Simulation summary

| crystal | symmetry | system | method | result |
|---|---|---|---|---|
| SnPt2S4Se2 | P3m1 | -3% uniaxial strain along [1-100] | HSE06+D3(BJ) | lowest optical phonon frequency at Γ (imaginary shown as negative) 28.41 cm-1 |
| PtO2F2 | P-1 | - | DD-r2SCANH | calculated Eg 2.91 eV |
| LiGaS2 | I-42d | - | B3LYP | elastic tensor component C44 37.88 GPa; highest phonon frequency at q = 0 for the cell used in the calculation 361.1 cm-1; Hill-averaged Poisson ratio 0.260; polycrystalline longitudinal sound velocity 5.292 km/s; polycrystalline transverse sound velocity 3.013 km/s; θD^el 363.1 K |
| Zr2TiSe3Te3 | P3m1 | - | rVV10 | E_form -1.01 eV atom⁻¹ |